Calculated properties

We ran DFT-HSE06 on a freestanding sheet of Bi<sub>3</sub>Sb<sub>3</sub>Se<sub>3</sub>Te<sub>2</sub>S<sub>4</sub> (remark: doubtful) and found that its ionization potential is 5.90 eV.

We ran PET-MAD-S 1.6 (machine-learned potential) on the ordered ZnS<sub>0.5</sub>Te<sub>0.5</sub> (11-20) surface (space group R3m) (8.1 Å film) and found that its surface energy is 0.29 J/m2.

We ran PBE+D3(BJ) on a freestanding sheet of TaMoS<sub>2</sub>Se<sub>2</sub> (space group Cm) (1 layer) and found that its density of states within about 0.2 eV of the Fermi level is 0.538 states/eV per atom.

We ran DFT-PBEsol on Sr-site Ba in SrPb<sub>3</sub>S<sub>2</sub>Se<sub>2</sub> (space group R-3m) (1 in 4) and found that its lattice constant a is 4.285 Å, its lattice constant c is 41.94 Å, its mean distance from the doped site to its 6 nearest neighbours is 3.164 Å and its change in volume per atom is 1.157 %.